DFT results

At the HISS+SOC level, a 2D sheet of InSb3S6 [P21/m] (layer count 2) (remark: doubtful: the cells may differ in a second way, such as a distortion that only some of them made, so their differences needn't come from the stated change) shows a calculated bandgap energy of 1.56 eV. According to r2SCAN meta-GGA, CoNbSi [Pnma] has a heat of formation of -0.70 eV atom⁻¹. According to DFT (PBEsol), the Li_Zn defect (next to 4 Au and 4 Rh) in Zn4AuRh3 [Pmmm] (1/16 substitution) has a density of states within about 0.4 eV of the Fermi energy of 0.418 states/eV per atom. At the r2SCAN meta-GGA level, Fe substituting for In (site 1 of 8) in In4P3As [Pm] (1 in 16) shows an a-axis lattice constant of 7.249 Å, a unit-cell parameter b of 4.182 Å, a lattice parameter c of 13.73 Å, an average distance from the impurity site to the 4 nearest atoms of 2.428 Å and a relative change in volume per atom of -1.520 %. According to r2SCAN meta-GGA, the V_N^{0} defect (next to 3 In and 1 Sc) in AlInScN3 [P3m1] (48-atom supercell, referenced to the pure elements) has a formation energy of 1.98 eV. At the HSE06 hybrid DFT level, Hf substituting for Ta (3-fold site) in Ta3AlC2 [P63/mmc] (1 in 24) shows a density of states within about 0.4 eV of the Fermi energy of 0.183 states/eV per atom. According to r2SCAN meta-GGA, a (110) slab of Ni2Pd3Fe3Mn2 [P4mm] (5.7 Å thick layer) (remark: not the ground state) has a work function φ of 4.44 eV. According to r2SCAN meta-GGA, a (010) slab of Ir2S3 [Pbcn] (12.0 Å thick layer) has an E_vac − E_VBM of 5.50 eV.